First-principles data

Formula	Space group	System	Theory	Density of states within about 0.4 eV of the Fermi level [states/eV per atom]
CoMoAs2	No. 194	-	DFT (LDA)	0.480
RuPt4Au	No. 38	-	DFT-HSE06	1.006
ZrVPt4Ga2	P-3m1	2 + 2 superlattice	DFT (LDA)	0.563
Ti2NbMo3	No. 12	-	DFT-PBEsol	1.118